Formula & Space group & Case & Method & Result \\
\hline
Mo2SnS6 & P3m1 & - & HSE06+D3(BJ) & theoretical bandgap energy 0.6 eV \\
triclinic CuWO4 & P-1 & +2% uniaxial strain along [001] & DFT (PBEsol) & D(E) averaged from about 0.4 eV below to about 0.4 eV above E_F 0.360 states/eV per atom; ΔE vs. the undeformed cell 0.770 meV per atom; uniaxial stress σ (positive in tension) 1.426 GPa \\
Ce2LiCuO2S2 & P21/m & - & DFT (PBEsol) & atomic volume 16 Å³/atom \\
Pb3ZrTiSnO9 & Cm & -1.5% biaxial strain in the (010) plane & AM05 & conduction-band effective mass 0.38 m_0 \\